{"compound": "hydroxylated (101) surface of α-cristobalite SiO₂, 4.9 OH nm⁻², all single silanols", "system": "reaction O-Co(iPr-amd)* + N2H4 → O-Co(NHNH2)* + HiPr-amd (co-reactant's ligand exchange; following O-H* + Co(iPr-amd)2 → O-Co(iPr-amd)* + HiPr-amd; the grafted Co is bonded to one O and one OH of the surface; iPr-amd = N,N'-diisopropylacetamidinato), cell cross-section 1.63 nm² parallel to the surface", "method": "r2SCAN+rVV10", "remark": "the reference surface isn't in its lowest form; the reference surface relaxed to a lower form", "transition-state Bader charge of the reacting Co atom [e]": 1.28, "transition-state Bader charge of the reacting H atom [e]": 0.51}
{"compound": "clean Co(0001)", "system": "reaction WF4* → WF3* + F* (further dissociation; following WF6 → WF5* + F* and then WF5* → WF4* + F*; the grafted W is bonded to five Co of the surface), cell cross-section 0.84 nm² parallel to the surface", "method": "r2SCAN+rVV10", "transition-state Bader charge of the reacting Co atom [e]": 0.23, "transition-state Bader charge of the reacting W atom [e]": 2.08, "transition-state Bader charge of the reacting F atom [e]": -0.72}